Within r2SCAN meta-GGA, heavily gallium-doped ZnO (P63mc, 2.78% of the zinc replaced, 1.2×10²¹ dopant atoms/cm³) (non-SOC calculation, ordered array of neutral impurities, host at its undoped r2SCAN lattice constants) (remark: not checked against measurements) is found to have a VBM energy of the doped crystal relative to the pristine VBM, after alignment at the host cores of -0.029 eV, a fraction of spectral weight preserved at the valence band edge of 92 %, a proportion of the VBM wavefunction residing on Ga of 0.1 %, a CBM shift upon doping, with host-core alignment of -0.094 eV, a spectral weight retained by the conduction band edge of 99 % and a CBM weight on Ga of 2.4 %. heavily beryllium-doped ZnO (P63mc, 6.25% of the zinc replaced, 2.6×10²¹ dopant atoms/cm³) (non-SOC calculation, ordered array of neutral impurities, host at its undoped r2SCAN lattice constants) was studied in TASK on r²SCAN geometries (remark: not checked against measurements), where its VBM energy of the doped crystal relative to the pristine VBM, after alignment at the host cores equals -0.073 eV, its fraction of spectral weight preserved at the valence band edge equals 87 %, its proportion of the VBM wavefunction residing on Be equals 0.0 %, its CBM shift upon doping, with host-core alignment equals 0.047 eV, its spectral weight retained by the conduction band edge equals 99 % and its CBM weight on Be equals 1.7 %. InGaZnO4 (space group R3m) doped with 1.4×10²¹ cm⁻³ Ge on 11.1% of the Ga sites (Ga and Zn ordered into separate layers, periodic impurities in the neutral charge state, lattice vectors from r2SCAN before doping, SOC off) was studied in LAK on r²SCAN geometries (remark: not checked against measurements), where its VBM energy of the doped crystal relative to the pristine VBM, after alignment at the host cores equals -0.063 eV, its fraction of spectral weight preserved at the valence band edge equals 98 %, its proportion of the VBM wavefunction residing on Ge equals 0.1 %, its CBM shift upon doping, with host-core alignment equals -0.129 eV, its spectral weight retained by the conduction band edge equals 99 % and its CBM weight on Ge equals 3.5 %. the Fd-3m germanium host with indium impurities at 3.12% occupancy of the Ge site (1.4×10²¹ cm⁻³) (neutral dopants in a periodic supercell, undoped r2SCAN lattice parameters, without SOC, CBM taken at L) was studied in HSE06 on r²SCAN geometries (remark: not checked against measurements), where its VBM energy of the doped crystal relative to the pristine VBM, after alignment at the host cores equals 0.215 eV, its fraction of spectral weight preserved at the valence band edge equals 92 %, its proportion of the VBM wavefunction residing on In equals 5.4 %, its CBM shift upon doping, with host-core alignment equals 0.100 eV, its spectral weight retained by the conduction band edge equals 91 % and its CBM weight on In equals 1.5 %. Within r²SCAN on r²SCAN+rVV10 geometries, 2H-WSe2 (space group P63/mmc) with V replacing 3.12% of the W atoms (5.0×10²⁰ cm⁻³) (layered bulk, neutral dopants in a periodic supercell, undoped r2SCAN+rVV10 lattice parameters, without SOC) (remark: not checked against measurements) is found to have a VBM energy of the doped crystal relative to the pristine VBM, after alignment at the host cores of 0.066 eV, a fraction of spectral weight preserved at the valence band edge of 96 %, a proportion of the VBM wavefunction residing on V of 7.2 %, a CBM shift upon doping, with host-core alignment of 0.026 eV, a spectral weight retained by the conduction band edge of 99 % and a CBM weight on V of 3.4 %. SiGe (F-43m) with 6.25% of the Ge atoms replaced by Al (1.5×10²¹ cm⁻³) (periodically doped ordered alloy, neutral impurities, r2SCAN cell parameters from before doping, excluding SOC) was studied in r2SCAN meta-GGA (remark: not checked against measurements), where its VBM energy of the doped crystal relative to the pristine VBM, after alignment at the host cores equals 0.161 eV, its fraction of spectral weight preserved at the valence band edge equals 95 %, its proportion of the VBM wavefunction residing on Al equals 3.5 %, its CBM shift upon doping, with host-core alignment equals 0.088 eV, its spectral weight retained by the conduction band edge equals 98 % and its CBM weight on Al equals 1.7 %. Within r2SCAN meta-GGA, cubic SiC (3C, F-43m) with 3.12% of the silicon atoms replaced by tellurium (1.5×10²¹ cm⁻³) (non-SOC calculation, ordered array of charge-neutral dopants, undoped r2SCAN cell parameters, dopant point group -43m) (remark: not checked against measurements; another form is close in energy, and other methods may prefer it) is found to have a VBM energy of the doped crystal relative to the pristine VBM, after alignment at the host cores of -0.109 eV, a fraction of spectral weight preserved at the valence band edge of 99 %, a proportion of the VBM wavefunction residing on Te of 0.7 %, a CBM shift upon doping, with host-core alignment of -0.210 eV, a spectral weight retained by the conduction band edge of 98 % and a CBM weight on Te of 12 %. Within LAK on r²SCAN geometries, 3C-SiC (F-43m) with P on 6.25% of the C sites (3.0×10²¹ cm⁻³) (periodic array of neutral dopants, at the undoped r2SCAN lattice, no spin-orbit coupling) (remark: not checked against measurements) is found to have a VBM energy of the doped crystal relative to the pristine VBM, after alignment at the host cores of 0.011 eV, a fraction of spectral weight preserved at the valence band edge of 94 %, a proportion of the VBM wavefunction residing on P of 9.5 %, a CBM shift upon doping, with host-core alignment of -0.288 eV, a spectral weight retained by the conduction band edge of 99 % and a CBM weight on P of 5.5 %.